First-principles data

formula & case & method & remark & bonded F–B distance [Å] & z − z(top heavy atom of the adsorbate-free surface) [Å] \\
\hline
fluorinated monoclinic HfO$_{2}$(001) with 7.6 × 10¹⁴ bridging F atoms/cm² & F atom (bonded to B) of intact adsorbed BF3, surface concentration Γ = 0.95 nm⁻² & r²SCAN+rVV10 & one of several forms of this termination; the surface is metastable, as it has a lower form & 1.33 & 2.2 \\